DFT results

TiMoGe₂ (P-6m2) / DFT-r2SCAN / density of states N(E) averaged over approximately EF ± 0.2 eV: 0.562 states/eV per atom / average vF: 3.840 10⁵ m/s
Nb₂W₃C₂N₃ (Pm), biaxially strained by +1% in the (010) plane / DFT (LDA) / density of states N(E) averaged over approximately EF ± 0.2 eV: 0.174 states/eV per atom / half-trace of the in-plane stress tensor (compression negative): 8.143 GPa
ZrPtAs2Cl2 (P2/m) / optB88-vdW / density of states N(E) averaged over approximately EF ± 0.2 eV: 0.352 states/eV per atom
Mo6PtAl (Pm-3), +3% uniaxial strain along [110], other dimensions held / DFT-PBEsol / density of states N(E) averaged over approximately EF ± 0.2 eV: 0.562 states/eV per atom / E_strained − E_unstrained: 16.50 meV/atom / uniaxial normal stress (compression negative): 11.61 GPa
CrMn₅GaGe (Amm2) / DFT-PBEsol (remark: doubtful) / density of states N(E) averaged over approximately EF ± 0.2 eV: 0.999 states/eV per atom / near-EF spin polarization: 27.39 % / maximum local spin moment: 1.558 μ_B
B2 NiGa (Pm-3m), -2% biaxial strain in the (110) plane / DFT (LDA) / density of states N(E) averaged over approximately EF ± 0.2 eV: 0.397 states/eV per atom / average vF: 7.664 10⁵ m/s / E_strained − E_unstrained: 9.696 meV/atom / half-trace of the in-plane stress tensor (compression negative): -6.976 GPa
GdCuInO₄ (I4mm) / TPSS (remark: doubtful) / density of states N(E) averaged over approximately EF ± 0.2 eV: 0.102 states/eV per atom / near-EF spin polarization: 4.35 %
PtNi₃Si₄ (Pm), external pressure of 5 GPa / DFT (LDA) / density of states N(E) averaged over approximately EF ± 0.2 eV: 0.257 states/eV per atom
AgInSn (F-43m) / DFT-PBEsol / density of states N(E) averaged over approximately EF ± 0.2 eV: 0.310 states/eV per atom / average vF: 9.734 10⁵ m/s / elastic stiffness coefficient c11: 50.96 GPa / elastic stiffness coefficient c12: 54.76 GPa / elastic stiffness coefficient c44: -4.31 GPa
Zr₂NbN₃ (P-3m1) / MS2 / density of states N(E) averaged over approximately EF ± 0.2 eV: 0.358 states/eV per atom
ScP2 (P6/mmm) / DFT (LDA) / density of states N(E) averaged over approximately EF ± 0.2 eV: 0.480 states/eV per atom / average vF: 8.171 10⁵ m/s
rhombohedral chromium(III) selenide (R-3) / DFT-r2SCAN (remark: doubtful) / density of states N(E) averaged over approximately EF ± 0.2 eV: 0.068 states/eV per atom / near-EF spin polarization: 95.11 %
ZnTaN₂ (P-6m2) / DFT-PBE / density of states N(E) averaged over approximately EF ± 0.2 eV: 0.455 states/eV per atom / average vF: 3.396 10⁵ m/s
BaMg₄La (F-43m) / DFT-PBEsol / density of states N(E) averaged over approximately EF ± 0.2 eV: 0.918 states/eV per atom
Cu₂AuAl (Fm-3m) / DFT-PBEsol / density of states N(E) averaged over approximately EF ± 0.2 eV: 0.260 states/eV per atom / average vF: 12.40 10⁵ m/s
YInN₂ (P4/mmm), [110] axis strained uniaxially by -2% / PW91 (remark: doubtful) / density of states N(E) averaged over approximately EF ± 0.2 eV: 0.028 states/eV per atom
ordered Mo₀.₂₅W₀.₇₅ (Fm-3m) / DFT-PBEsol / density of states N(E) averaged over approximately EF ± 0.2 eV: 0.517 states/eV per atom
HfPt₂Se₆ (P-3m1), [1-100] axis strained uniaxially by +0.5% / rSCAN / density of states N(E) averaged over approximately EF ± 0.2 eV: 0.103 states/eV per atom
Ti₃SSe₅ (P3m1) / DFT (LDA) / density of states N(E) averaged over approximately EF ± 0.2 eV: 0.320 states/eV per atom
AuCu3-type LaTl₃ / DFT (LDA) / density of states N(E) averaged over approximately EF ± 0.2 eV: 0.542 states/eV per atom / average vF: 6.232 10⁵ m/s
CuRhAl (Pmmm), using the RuRhAl cell parameters / DFT-PBEsol / density of states N(E) averaged over approximately EF ± 0.2 eV: 0.458 states/eV per atom / average vF: 6.191 10⁵ m/s
PtFeCoNi (Pmm2) / DFT-PBEsol / density of states N(E) averaged over approximately EF ± 0.2 eV: 1.024 states/eV per atom / average vF: 2.756 10⁵ m/s / near-EF spin polarization: -59.90 % / maximum local spin moment: 2.743 μ_B / direction-averaged Drude plasma frequency: 5.617 eV / ρ0λ averaged over transport directions: 7.208 10⁻¹⁶ Ω m²
MoNb (P4/mmm) / WC (remark: doubtful) / density of states N(E) averaged over approximately EF ± 0.2 eV: 0.667 states/eV per atom / average vF: 7.080 10⁵ m/s
ordered Zn₀.₂₅Hg₀.₇₅Se₀.₂₅Te₀.₇₅ (P4/mmm) / DFT-PBEsol (remark: doubtful) / density of states N(E) averaged over approximately EF ± 0.2 eV: 0.481 states/eV per atom
FeB-type titanium monosilicide, [010] axis strained uniaxially by +2% / DFT-PBE / density of states N(E) averaged over approximately EF ± 0.2 eV: 0.277 states/eV per atom
HfNiSi₂ (Pmn2₁), biaxially strained by +1.5% in the (001) plane / DFT-PBE / density of states N(E) averaged over approximately EF ± 0.2 eV: 0.294 states/eV per atom
Sn (Ia-3) / AM05 / density of states N(E) averaged over approximately EF ± 0.2 eV: 0.295 states/eV per atom
Cu₃Ni (Pm-3m) / DFT-r2SCAN / density of states N(E) averaged over approximately EF ± 0.2 eV: 0.491 states/eV per atom / average vF: 5.154 10⁵ m/s
Pb₄CGe₃ (Amm2) / DFT-PBEsol / density of states N(E) averaged over approximately EF ± 0.2 eV: 0.267 states/eV per atom
rutile iridium oxide, external pressure of 8 GPa / DFT-PBE / density of states N(E) averaged over approximately EF ± 0.2 eV: 0.460 states/eV per atom
ordered Ta₃Ge₀.₅Si₀.₅ (Pm-3), biaxially strained by -1% in the (110) plane / DFT-PBEsol / density of states N(E) averaged over approximately EF ± 0.2 eV: 1.026 states/eV per atom / E_strained − E_unstrained: 3.668 meV/atom / half-trace of the in-plane stress tensor (compression negative): -3.430 GPa
cubic perovskite BaRuO3 (Pm-3m) / DFT-PBE (remark: doubtful) / density of states N(E) averaged over approximately EF ± 0.2 eV: 0.578 states/eV per atom / maximum local spin moment: 0.888 μ_B